DFT results

When an O vacancy with added NH near the interface of amorphous HfO2 on amorphous InGa3Zn2O8 (0.7 Å into the amorphous InGa3Zn2O8 from interface 1) is calculated with HSE06 (remark: one site in one model; a metastable level; the passivant doesn't stay bonded at the defect; this method missed its lab check), the E_t − E_v (+1/0), a-InGa3Zn2O8 is 1.33 eV. When an O vacancy with added NH near the interface of amorphous Al2O3 on amorphous InGa3Zn2O8 (0.7 Å into the amorphous Al2O3 from interface 1) is calculated with HSE06 (remark: one site in one model; a metastable level; the glass itself may hold the carrier; includes a wider rearrangement of the stack; this method missed its lab check), the E_t − E_v (+2/+1), a-InGa3Zn2O8 is 2.43 eV and the E_t − E_v (+1/0), a-InGa3Zn2O8 is 0.40 eV.